Computed values

half-Heusler LiMgN (110), slab thickness = 7.0 Å by HSE06 -> electron affinity 2.37 eV
MgCuP (001) (space group P4/nmm), slab thickness = 18.3 Å by HSE06 -> electron affinity 2.44 eV
Sr2SiO4 (001) (space group Fddd), slab thickness = 9.7 Å by r2SCAN+D4 -> electron affinity 1.94 eV
Hf3Pt2Se10 (space group C2/m), freestanding sheet, number of layers: 1 by HSE06+D3 -> electron affinity 4.39 eV
Ba2AuP, (110)-oriented film, with a thickness of about 8 Å, orientation given in the ordered crystal's own axes by HISS -> electron affinity 2.41 eV
vacancy-ordered double perovskite Rb2PdBr6 (space group Fm-3m), (110) surface, 14.6 Å film by r2SCAN+D3(BJ)-ATM -> electron affinity 5.96 eV
ScOCl, freestanding sheet by mTASK -> electron affinity 3.05 eV
LiSn3BiTe5 (space group R3m), (11-20) surface, 4.4 Å film by r²SCAN -> electron affinity 3.65 eV